DFT results

- HfZrCN (P2₁/m, no. 11): PW91 (remark: doubtful: it includes the strain energy of another functional's geometry) energy relative to the P2/m order with 25% unlike pairs -0.594 meV/atom